DFT results

We ran r2SCAN+rVV10 on BaAg2SnSeS3 [P1] and found that its elastic stiffness constant C11 is 62.6 GPa, its elastic stiffness constant C12 is 31.4 GPa, its elastic stiffness constant C13 is 32.6 GPa, its elastic stiffness constant C22 is 57.7 GPa, its elastic stiffness constant C23 is 32.2 GPa and its elastic stiffness constant C33 is 78.4 GPa.

When CoI12Sc7 [R-3] is calculated with r2SCAN+SOC, the valence-band spin-splitting energy is 0.00 meV, the spin-splitting parameter α of the valence band is 0.00 eV Å, the conduction-band spin splitting is 0.00 meV and the CB spin-splitting coefficient α is 0.00 eV Å.

We ran r²SCAN on CaMg6Y5 [Immm] and found that its volume per atom is 28.3 A^3/atom.

We ran r2SCAN+rVV10 on Ba2SrYS4 [P2/m] and found that its barium 5d density of states at the Fermi energy per eV per barium atom is 0.45, its strontium 4d density of states at the Fermi energy per eV per strontium atom is 0.20, its yttrium 4d density of states at the Fermi energy per eV per yttrium atom is 0.56 and its sulfur 3p density of states at the Fermi energy per eV per sulfur atom is 0.031.